First-principles data

compound; case; theory; remark; result
amorphous InZnO_x (In/Zn = 1/1); "H atom (neighbours Zn at 1.72 Å (which has 4 O), Zn at 1.78 Å (4 O), In at 2.43 Å (5 O); nearest O at 2.49 and 2.52 Å) at interstitial H (charge 0; as H on metal; nearest metals Zn at 1.7 Å, Zn at 1.8 Å, In at 2.4 Å, Zn at 3.2 Å and In at 3.3 Å)"; LAK on r²SCAN geometries; "a learned potential made the glass; the structure isn't a minimum in HSE06; this form is never the stable one in HSE06"; "one-third of the trace of the ¹H hyperfine tensor 440 MHz; ¹H hyperfine interaction along the principal axis of weakest coupling 439 MHz; ¹H A-tensor principal value (middle by absolute value) 440 MHz; principal value of A(¹H) with the largest magnitude 441 MHz"
low-density non-crystalline InGaZnO4 (mass density 5.24 g/cm³); "In atom (bonded to 6 O; 2.86 Å from the defect) at interstitial H (charge +1; as a hydroxyl; nearest metals Zn at 2.4 Å, In at 2.6 Å, In at 2.9 Å, In at 3.1 Å and Ga at 3.2 Å)"; LAK on r²SCAN geometries; "such values missed their lab check, which had only other elements; a learned potential made the glass; the sign means little, as η is near 1"; ¹¹⁵In nuclear quadrupole coupling constant (C_Q) -259 MHz
tetragonal (P42/nmc) Hf0.5Zr0.5O2:Ga with Ga at a cation-site fraction of 6.25% and compensating V_O at an O-site fraction of 1.56%; film constrained in plane to the (111) net of the polar phase, biaxially strained by +1%, own lowest-energy orientation, alloy modeled by one Hf15Zr15Ga2O63 SQS; HSE06 on r²SCAN+rVV10 geometries; "not checked against measurements; the tetragonal cell is distorted, and is tetragonal only on average"; "top of the occupied states relative to that of the polar orthorhombic Pca2_1 film, anion-aligned -0.10 eV; CBM relative to the polar Pca21 film's CBM, anion-aligned 0.60 eV"
isolated neutral Na–Ar diatomic system; lowest potential curve found, separated-atom asymptote set to zero; scalar-relativistic ωB97M-V; not checked against measurements; "interaction energy at a separation of 0.9 Å 80.40 eV; interaction energy at a separation of 1 Å 57.40 eV; interaction energy at a separation of 1.1 Å 41.91 eV; interaction energy at a separation of 1.2 Å 30.40 eV; interaction energy at a separation of 1.3 Å 21.61 eV; interaction energy at a separation of 1.4 Å 15.09 eV"
Ti(OiPr)4 adsorbed on bare α-Al2O3(0001); coverage 0.73 per nm², intact; r²SCAN+rVV10; not checked against measurements; adsorption energy (negative if bound) -5.33 eV
amorphous indium gallium zinc oxide with an atomic ratio of In:Ga:Zn = 2:1:1; "O atom (bonded to 2 In and 1 Ga; 3.91 Å from the defect) at an O vacancy (charge 0; the missing O was bonded to 3 In; nearest metals In at 1.7 Å, In at 1.9 Å, In at 2.3 Å, In at 3.1 Å and Ga at 3.3 Å)"; r²SCAN; "not checked against measurements; a learned potential made the glass; with the core hole its sign may differ"; "O 1s binding energy shift in the initial-state approximation, relative to the O mean in the pristine film -0.45 eV; initial-state ΔBE(O 1s) vs. the same atom without the defect 0.07 eV"
surface reaction CH2CNHC_ads → CH2CNC_ads + H_ads on single-crystal Ni(111); -; rev-vdW-DF2; not checked against measurements; energy of reaction with all species adsorbed separately -0.05 eV
perovskite CaTiO3:Y,Al (2 Y_Ca + 2 Al_Ti per 8 f.u.); one SQS realization, zero-stress geometry, s.g. P1, a ≤ b ≤ c in pseudocubic notation; r²SCAN+rVV10; not checked against measurements; "a-axis length 3.772 Å; b-axis length 3.787 Å; lattice constant c 3.788 Å; volume per f.u. 54.10 Å³"
corundum-type gallium oxide; Cl at an interstitial site; r²SCAN; -; "Bader charge on Cl for defect charge state q = +5 1.94 e; Bader charge on Cl for defect charge state q = +3 0.87 e; Bader charge on Cl for defect charge state q = +1 -0.63 e"
Al-terminated Al3Ta(110) with an adsorbed Br atom; -; r²SCAN+rVV10//rev-vdW-DF2; the same calculation in rev-vdW-DF2 missed its lab check on binding energies; "adsorption free energy in the harmonic approximation at 200 °C and 10 Pa -2.49 eV; adsorption free energy in the harmonic approximation at 300 °C and 10 Pa -2.30 eV; adsorption free energy in the harmonic approximation at 400 °C and 10 Pa -2.10 eV"
second transition state in the aqueous cleavage of the Ga-O bond of Ga(OH)2(H2O)-OGa(OH)2(H2O) (a cluster model of Ga2O3) by two HF; "3 further explicit waters, etchant at 1 mol/L, its parts already together, a path on which the metal first binds the new group; at this point: Ga-F forms"; ωB97M-V/SMD//B3LYP-D4; -; "Ga-O WBO (bond to leaving group) 0.46; partial charge on the central Ga from IAO population analysis 1.39 e; partial charge on the leaving oxygen from intrinsic atomic orbital analysis -0.84 e; Ga-F Wiberg bond order (forming bond) 0.12"
amorphous HfO2; reaction Hf-O + HCl → Hf-Cl + H-O of one molecule with one Hf-O bond, at one 2.12 Å bond picked as typical, with the attacked Hf bonded to 7 O, and the leaving O to 4 Hf at angles of 97°, 103° and 104° to the bond, in the product; r²SCAN+rVV10; "a learned potential made the glass; other bonds change too; the molecule falls apart with no barrier; the attacked bond doesn't fully break"; "QTAIM charge of the attacked Hf center 2.60 e; q_Bader(leaving O) -1.33 e; partial charge (Bader) on the molecule's Cl -0.70 e; q_Bader(transferred H) 0.64 e"
amorphous indium gallium zinc oxide with an atomic ratio of In:Ga:Zn = 2:1:2; "O atom (bonded to 1 In, 1 Ga and 3 Zn; 3.37 Å from the defect) at an O vacancy (charge 0; the missing O was bonded to 1 In and 2 Ga; nearest metals Ga at 1.2 Å, In at 1.9 Å, Ga at 2.1 Å, Ga at 3.3 Å and Zn at 3.4 Å)"; r²SCAN; "not checked against measurements; a learned potential made the glass; it may ionize in a larger cell; with the core hole its sign may differ"; "O 1s binding energy shift in the initial-state approximation, relative to the O mean in the pristine film 0.07 eV; initial-state ΔBE(O 1s) vs. the same atom without the defect 0.05 eV"
gaseous WPhCl5; name: pentachloro(phenyl)tungsten; ωB97X-D3(BJ); -; "Hirshfeld charge of the tungsten atom 0.58 e; Hirshfeld charge on the phenyl ligand -0.08 e; lowest Hirshfeld partial charge on any Cl atom -0.13 e; most positive Cl net atomic charge by Hirshfeld partitioning -0.08 e"
Co at the Σ7 (321)[-111] symmetric tilt grain boundary in bcc W; substituting for W, 2.66 solute atoms per nm²; PBEsol + Landauer transport; "the same calculation in r2SCAN missed its lab check on pure metals' clean boundaries; the functionals differ widely on the added resistance; what a magnetic solute adds depends strongly on the functional; the functionals differ on the solute's moment; may not be converged; its magnetic state is unsure"; "solute-induced increase in specific grain boundary resistance 0.24 fΩ m²; RA 1.35 fΩ m²; average reflection probability R 55.1 %; ballistic Landauer conductance per unit area 0.4095 ×10¹⁵ S/m²"
a-SiO2 (4.1 OH/nm²); "band of the rock of CH3 bonded to Si (the highest in wavenumber of 3 such; 2 modes per cell) at the reacting site before the step O-H* + O-SiMe2(NMe2)* → (O)2SiMe2* + HNMe2 (earlier: SiMe2(NMe2)2 binds at O-H and loses NMe2 as HNMe2), A_cell = 1.5 nm²"; r²SCAN+rVV10; "not checked against measurements; one small patch, and a learned potential made the glass"; out-of-plane IR intensity per cell 39 km/mol